Si0.75Ge0.25(001)/SiO2 heterostructure with the Si0.75Ge0.25 epitaxially strained to Si, Ge vacancy (charge 0; 7.7 Å into the Si0.75Ge0.25 from the interface; nearest its centre are Ge at 2.0 Å, Si at 2.1 Å and Si at 2.1 Å) in a stack by PBEsol on HSE06 geometries (remark: atoms' shifts narrowly missed their lab check; one small model of the interface; the alloy is an ordered stand-in) => initial-state shift in the 2p binding energy of one silicon atom caused by the defect centered 3.7 Å away 0.24 eV, defect-induced Si 2p XPS binding energy shift in the initial-state approximation, averaged over 4 atoms located 3.8 Å from the center of the defect -0.04 eV, defect-induced Si 2p XPS binding energy shift in the initial-state approximation, averaged over 4 atoms located 3.9 Å from the center of the defect -0.07 eV, initial-state shift in the 2p binding energy of one germanium atom caused by the defect centered 4.4 Å away -0.04 eV